formula & space group & method & remark & result \\
\hline
Hf4CdC2As & P-6m2 & MACE-MPA-0 (machine-learned potential) & without LO-TO splitting & highest optical phonon frequency at Γ 412 cm-1 \\
Pd$_{2}$CuAl & P4/mmm & LDA & - & volume 13.0 Å³ per atom \\